Compound, Space group, Case, Theory, Remark, Result
Cs2InCl5, "P4/mmm, No. 123", under uniaxial strain of -0.5% in the [100] direction, r2SCAN, -, "energy relative to the unstrained cell 0.056 meV/atom; uniaxial stress, positive in tension -0.104 GPa"
Li2O, Pnma, "+1.5% uniaxial strain along [001], other dimensions held", PBEsol, -, "energy relative to the unstrained cell 0.469 meV/atom; uniaxial stress, positive in tension 2.136 GPa"
In3S4, "Fd-3m, No. 227", under uniaxial strain of -0.5% in the [001] direction, PET-MAD-S 1.6 (machine-learned potential), -, "energy relative to the unstrained cell 0.069 meV/atom; uniaxial stress, positive in tension -0.175 GPa"
In2Al3P5, "R3m, No. 160", (0001) plane strained biaxially by -1%, GFN1-xTB (tight binding), -, "energy relative to the unstrained cell 1.928 meV/atom; mean in-plane stress, positive in tension -1.337 GPa"
ZrTi2VC4, C2/m, -1.2% biaxial strain in the (001) plane, r2SCAN, -, "energy relative to the unstrained cell 5.730 meV/atom; mean in-plane stress, positive in tension -7.170 GPa"
silver(I) arsenate (Ag3AsO4), "P-43n, No. 218", (001) plane strained biaxially by -1%, PET-MAD-S 1.6 (machine-learned potential), -, "energy relative to the unstrained cell 0.690 meV/atom; mean in-plane stress, positive in tension -0.793 GPa"
stannic oxide (SnO2), "Fd-3m, No. 227", under uniaxial strain of -2.4% in the [110] direction, SevenNet-0 (machine-learned potential), -, "energy relative to the unstrained cell 3.372 meV/atom; uniaxial stress, positive in tension -2.936 GPa"
Hf2Ge, "I4/mcm, No. 140", (110) plane strained biaxially by +1.6%, SevenNet-l3i5 (machine-learned potential), -, "energy relative to the unstrained cell 7.275 meV/atom; mean in-plane stress, positive in tension 3.612 GPa"
Y3Pd2Al7, "R-3m, No. 166", under uniaxial strain of +1% in the [0001] direction, MACE-MPA-0 (machine-learned potential), -, "energy relative to the unstrained cell 0.809 meV/atom; uniaxial stress, positive in tension 1.343 GPa"
RuZr5N5, "C2/m, No. 12", under uniaxial strain of +1.5% in the [100] direction, r2SCAN, doubtful, energy relative to the unstrained cell 1.352 meV/atom
NiTi, "P31m, No. 157", under uniaxial strain of -1% in the [0001] direction, EAM (force field), doubtful, "energy relative to the unstrained cell 1.031 meV/atom; uniaxial stress, positive in tension -2.357 GPa"
SrPd2In, "Pmma, No. 51", (001) plane strained biaxially by +1%, PET-MAD-S 1.6 (machine-learned potential), -, "energy relative to the unstrained cell 1.538 meV/atom; mean in-plane stress, positive in tension 1.061 GPa"
orthorhombic tridymite (silicon dioxide), "C222_1, No. 20", under uniaxial strain of -2% in the [100] direction, PBEsol, -, "energy relative to the unstrained cell 1.433 meV/atom; uniaxial stress, positive in tension -0.975 GPa"
Ni3Au4, "I4/mmm, No. 139", under uniaxial strain of +1.2% in the [100] direction, EAM (force field), -, "energy relative to the unstrained cell 0.301 meV/atom; uniaxial stress, positive in tension 0.518 GPa"
Ta5Nb3, "P4/mmm, No. 123", (001) plane strained biaxially by +1.5%, SevenNet-l3i5 (machine-learned potential), -, "energy relative to the unstrained cell 4.128 meV/atom; mean in-plane stress, positive in tension 2.364 GPa"
HZO (HfZrO4), "I4_1/a, No. 88", (001) plane strained biaxially by -0.5%, r2SCAN, -, "energy relative to the unstrained cell 1.225 meV/atom; mean in-plane stress, positive in tension -3.092 GPa"
silver aluminum oxide (AgAlO2), "P6_3/mmc, No. 194", "+2.4% (11-20) biaxial strain, out-of-plane dimension fixed", LDA, -, "energy relative to the unstrained cell 18.06 meV/atom; mean in-plane stress, positive in tension 10.68 GPa"
LaCuAg3Si2, Amm2, +3% biaxial strain in the (001) plane, PET-OMat-S (machine-learned potential), -, "energy relative to the unstrained cell 9.166 meV/atom; mean in-plane stress, positive in tension 2.465 GPa"
CsAs4N3O6, "P6/mmm, No. 191", [1-100]–[11-20] shear strain: +1.8%, GAM, -, energy relative to the unstrained cell 0.691 meV/atom; shear stress 0.640 GPa
H4MnO2Cl2, "C2/m, No. 12", under uniaxial strain of -3% in the [001] direction, CHGNet 0.3.0 (machine-learned potential), not the ground state; doubtful: it relaxed to a cell whose proportions differ from the given one's by over 8%, "energy relative to the unstrained cell 0.631 meV/atom; uniaxial stress, positive in tension -0.440 GPa"
NbTa3Co7Cu, "P3m1, No. 156", [1-100]–[0001] shear strain: +3%, MACE-MPA-0 (machine-learned potential), -, energy relative to the unstrained cell 1.481 meV/atom; shear stress 1.234 GPa
SrMgSi, "Pnma, No. 62", under uniaxial strain of -1% in the [100] direction, PBEsol, -, "energy relative to the unstrained cell 0.747 meV/atom; uniaxial stress, positive in tension -0.948 GPa"
HgCdSTe, R3m, +1% biaxial strain in the (0001) plane, PBEsol, -, "energy relative to the unstrained cell 1.249 meV/atom; mean in-plane stress, positive in tension 0.760 GPa"
C24H56BiI9N4, "P-1, No. 2", under uniaxial strain of +3% in the [010] direction, PBEsol, -, "energy relative to the unstrained cell 0.168 meV/atom; uniaxial stress, positive in tension 0.174 GPa"